First-principles data

DFT (LDA) predicts that TiAlGeN (space group P-6m2) has a volume per atom of 15.3 Å^3/atom.
PET-OMat-S (machine-learned potential) predicts that a 2D sheet of tin selenide (in-plane ε_xx = ε_yy = -2%) has a ΔE vs. the undeformed cell of 6.897 meV atom⁻¹ and an average in-plane stress (tensile positive) of -1.241 N/m.
DFT-PBE predicts that the zirconium molybdenum nitride ZrMoN2 (space group P-6m2) has a volume per atom of 11.2 Å^3/atom.
r2SCAN+rVV10 predicts that orthorhombic CrVO4 (space group Cmcm) (remark: not the ground state) has a total magnetic moment per atom of 0.50 Bohr magnetons per atom.